DFT results

With r²SCAN, we obtain for Fe1 Mn3 Nb12 (Fm-3, no. 202) an elastic shear modulus of 79 GPa and a Young's modulus of 203 GPa.
With r²SCAN, we obtain for Mg1 N2 Zr1 (R-3m, no. 166) an elastic shear modulus of 134 GPa and a Young's modulus of 325 GPa.
Calculations on Ca2Os2O7 (Fd-3m) with r²SCAN yield an elastic shear modulus of 98 GPa and a Young's modulus of 247 GPa.
With r²SCAN, we obtain for Mg2 O4 Si1 (P-3m1, no. 164) an elastic shear modulus of 74 GPa and a Young's modulus of 186 GPa. Measurements on Mg2 O4 Si1 (orthorhombic, Pnma) find a Young's modulus of 201 GPa (293 K, polycrystal average from single-crystal data). Measurements on Mg2 O4 Si1 (α (olivine), Pnma) find a shear modulus of 81 GPa (300 K).